Calculated properties

zinc blende Al₀.₆₇Sc₀.₃₃N doped with 12.5% Y on the cation sites, 0 GPa, Al₂₆Sc₁₆Y₆N₄₈ quasirandom supercell, single configuration | HSE06 on r2SCAN+rVV10 geometries (remark: not checked against measurements) | ΔE vs. wurtzite (B4) 152.1 meV per formula unit
monoclinic HfO₂(1̄11) slab with a hydroxylated surface, OH densities 2.3 per nm² (terminal) and 2.3 per nm² (bridging), etch step *Hf + *OH + HCl(g) → *Hf-Cl + H2O(g) (HCl turning OH into H2O), cell area 1.31 nm² | HSE06-D3(BJ)//r2SCAN+rVV10 (remark: not checked against measurements; a barrierless path may exist; a lower path may exist) | energy barrier from the adsorbed state 0.07 eV | TS energy relative to separated reactants -0.53 eV
electron-attachment-induced fragmentation of vapor-phase Ti(O)H into TiO⁻ and neutral H | ωB97M-V//ωB97X-D3(BJ) (remark: not checked against measurements) | thermodynamic threshold (T = 0 K) 1.44 eV
Si0.5Ge0.5(100)-(2×1), with one H on each dimer atom, etch step (*Ge)Si(OH)3 + H2O(g) → *GeH + Si(OH)4(g) (H2O breaking the last Si-Ge back bond; once the site has reacted with 2 H2O), at the Si that starts bonded to O at 1.63, O at 1.64, O at 1.64 and Ge at 2.39 Å, whose 2.39 Å bond breaks, 1.22 nm² cell | r2SCAN+rVV10 (remark: one random arrangement of the alloy) | zero-point energy correction to the barrier relative to the adsorbed reactant 0.02 eV | ΔE_ZPE of the transition state vs. separated reactants 0.12 eV | zero-point contribution to the adsorption energy of the reactant 0.1 eV
Si2N2O (space group Cmc21), P on Si's site, charge -2, spin 1/2, about C1 symmetry, nucleus: O with 1 Si at 1.62 Å and 1 P at 1.63 Å, 1.63 Å from the atom with the most spin | HSE06 (remark: this charge is never the stable one) | ¹⁷O principal hyperfine coupling constant (smallest in magnitude) 2.22 MHz | ¹⁷O HFC principal value Aii (second largest in magnitude) 4.71 MHz | ¹⁷O principal hyperfine coupling constant (largest in magnitude) -26.2 MHz | core-polarisation term of the isotropic ¹⁷O HFCC 7.10 MHz
amorphous Si3N4 with 4.3 F and 4.3 NH per nm², reaction HfCp(NMe2)3 → Hf(C5H5)(NMe2)2* + NMe2* (opening one of the surface's Si-N bonds; HfCp(NMe2)3 = (cyclopentadienyl)tris(dimethylamido)hafnium), 1.16 nm² cell | rev-vdW-DF2//r2SCAN+rVV10 (remark: r2SCAN+rVV10 missed its lab check on barriers; a higher saddle may lie on the way; crowded by its periodic images; its edge-sharing tetrahedra may be unusually reactive; one patch of a glass that a learned potential made; the adsorbed molecule has a nearly broken bond; the saddle covers only part of the step; the slab has a lower form) | reaction barrier from the adsorbed state 0.27 eV
adsorbate-free Mo(110), surface Mo atom (bonded to 10 Mo, and to B and Cl of the adsorbate; level with the adsorbate-free surface's top heavy atom; one of 2 alike) beside the adsorbed product of the step BCl3 → BCl2* + Cl*, areal coverage of 0.89 per square nanometer | r2SCAN+rVV10 (remark: the product may have lower forms) | smallest bonded Mo–Mo distance 2.61 Å | largest bonded Mo–Mo distance 3.23 Å | surface–adsorbate Mo–B bond length 2.45 Å | surface–adsorbate Mo–Cl bond length 2.58 Å
the hcp Ru(0001) / D023 Al3Zr(114) junction, listed from the bottom up, matched at 28:3 surface cells, strained by up to 1.1%, each crystal's close-packed rows turned from the last one's by 13° | PBEsol + Landauer transport (remark: the same calculation in r2SCAN missed its lab check on sharp joins of pure metals; an idealized interface) | RA 1.91 fΩ m² | mean electron reflection probability for incidence from the lower Ru 83.0 % | mean reflection probability, electrons incident from upper Al₃Zr 26.1 % | Landauer–Büttiker conductance per unit area 0.2849 ×10¹⁵ S/m²
β-gallium(III) oxide, C at the O position adjacent to F at the O position, charge 0, spin 1/2, on the O site with 3 Ga at a mean 1.91 Å and the O site with 3 Ga at a mean 1.87 Å, about C1 symmetry, nucleus: Ga with 1 C at 1.87 Å and 3 O at 1.87 to 1.90 Å, 1.87 Å from the atom with the most spin | PBEsol on HSE06 geometries (remark: this charge is never the stable one) | CQ(⁶⁹Ga) -40.3 MHz | Voronoi spin population of the atom 0.016 electrons
4H-silicon carbide (space group P6₃mc), P at the Si position adjacent to a C vacancy defect, 4H polytype, charge 0, spin 1/2, on the quasi-cubic site of C and the quasi-cubic site of Si, about Cs symmetry, nucleus: C with 4 Si at 1.87 to 1.89 Å, 1.89 Å from the atom with the most spin, mean of 2 alike | HSE06 | ¹³C hyperfine tensor eigenvalue with the smallest absolute value 15.8 MHz | intermediate-magnitude principal value of the ¹³C hyperfine tensor 16.1 MHz | ¹³C hyperfine principal value Azz (largest in magnitude) 26.7 MHz | core contribution to A_iso(¹³C) -2.91 MHz
amorphous InGaZnO₄, In atom (bonded to 6 O; 3.65 Å from the defect) at an O vacancy holding two H (charge 0; as two H on metals; the missing O was bonded to 3 In and 1 Zn; nearest metals In at 2.1 Å, In at 2.3 Å, Zn at 2.3 Å, In at 2.4 Å and Zn at 2.9 Å) | r²SCAN (remark: not checked against measurements; a learned potential made the glass; includes a lasting rearrangement of the glass; with the core hole its sign may differ) | initial-state In 1s core-level shift (CLS) from the mean In binding energy in the defect-free film 0.09 eV | change in the atom's initial-state In 1s binding energy on introducing the defect -0.01 eV
SrHfO₃ perovskite, (110) thin film at a biaxial misfit strain of +2%, Pnma symmetry, a ≤ b in pseudocubic notation, single-domain state at 0 K, mechanically clamped | LDA (remark: not checked against measurements) | avg. static dielectric constant κ 32.4 | static relative permittivity along the film normal 27.4 | total (electronic + ionic) dielectric constant along a 28.4 | static dielectric constant along b 28.4 | static dielectric tensor component εcc 40.3
scandium monosilicide(110) (space group Cmcm), outer planes as cut: Si/Sc/Sc/Si at depths of 0.0/1.0/2.1/3.1 Å, axes: 4.0 × 9.9 × 3.7 Å | optB88-vdW//rev-vdW-DF2 (remark: not checked against measurements) | electron work function 4.94 eV
single Ru adatom at an A step (square microfacet) of Ru(0001) whose edge carries Sb in every third site | RPBE (remark: the adatom is metastable, as it's lower once it enters or rearranges the surface; functionals disagree on its spin; the added element's arrangement is assumed) | E(step foot) − E(terrace) -1.054 eV
gas-phase dissociative electron attachment e⁻ + ZnCl(NMe2) → ZnCl + NMe2⁻ | B2GP-PLYP-D3(BJ)//ωB97X-D3(BJ) (remark: not checked against measurements) | thermodynamic threshold (T = 0 K) 2.39 eV
gas-phase dissociative electron attachment e⁻ + NEt → H2CN⁻ + CH3, parent molecule: ethylnitrene | r2SCAN-D4//ωB97X-D3(BJ) (remark: not checked against measurements) | thermodynamic threshold (T = 0 K) 0.49 eV
C2H4 adsorbed on Al/Ni-terminated NiAl(110) precovered with 6.4 Al(CH3) per nm², 0.94 nm² cell | optB88-vdW//rev-vdW-DF2 (remark: the same calculation in rev-vdW-DF2 missed its lab check on clean surfaces; it binds differently on the clean surface) | change in adsorption energy relative to the clean surface (positive = weaker binding) 0.23 eV
intermediate 1 in the scission of the Si-O bond of SiO₂ (cluster model SiF₃-OSi(OSiH₃)₃) by H₃PO₄ in an aqueous medium, 3 further explicit waters, etchant at 1 mol/L, associative path; at this point: adduct | ωB97M-V/SMD//B3LYP-D4 | Wiberg bond index of the Si–O bond to the leaving group 0.65 | IAO charge on the central Si atom 2.02 e | charge of the departing O atom in the intrinsic atomic orbital basis -1.00 e
clean monoclinic WO₃(001), ordered monolayer of the thiol C10H5F17S (R-SH → RS* + H*, R = 1H,1H,2H,2H-perfluorodecyl, H* on a surface anion) | rev-vdW-DF2 (remark: not checked against measurements; a small difference, which magnifies errors; at one density or more, protons moved, so the layer isn't quite the equation's product) | ΔE per added molecule (1.84 → 3.69 molecules/nm², ΔE < 0 favorable) -1.6 eV
am-SiO₂ with a surface OH concentration of 4.1 per nm², C atom (in C3H7Cl2Si; bonded to 2 H and 2 C) of the adsorbed product of the step O-H* + Si(nPr)Cl3 → O-Si(nPr)Cl2* + HCl, areal coverage of 0.69 per square nanometer | r2SCAN on r2SCAN+rVV10 geometries (remark: one small patch, and a learned potential made the glass; the surface is metastable, as it has a lower form; the product may have lower forms) | net Bader charge of the carbon atom in the ground state 0.12 e | atoms-in-molecules (AIM) charge on C with the core vacancy present and its charge counted -1.06 e | Bader electron gain ΔN of the adsorbate in response to core ionization (overestimates the transferred charge) 0.05
aluminum arsenide, Al vacancy defect, charge-state-specific ground-state geometry | r²SCAN (remark: the same atoms are lower as another defect; the spin is unsure; one charge would lose its carrier to a band; not checked against measurements) | (+/0) thermodynamic transition level above the valence band edge -0.10 eV | d(ET − EV)/dp, +1/0 level -40 meV/GPa | pressure coefficient of the depth of the (+1/0) charge transition level below the conduction band edge 20 meV/GPa
CCN(ads) → CN(ads) + C(ads) on mixed-terminated (Al/Sc) Al₃Sc(111) | RPBE//rev-vdW-DF2 | activation energy from the adsorbed reactant 1.70 eV
gas-phase reaction SiH2(NMe2)2 → Si(NMe2)2 + H2 | ωB97M(2)//PBE0-D3(BJ) | reaction enthalpy ΔHr at T = 298 K 132.4 kJ mol⁻¹
elementary step SiHCH₃* + * → SiCH₃* + H* on NiSi₂(111) with Si termination | RPBE//rev-vdW-DF2 (remark: not checked against measurements) | ΔEr (each adsorbed species calculated separately) -0.14 eV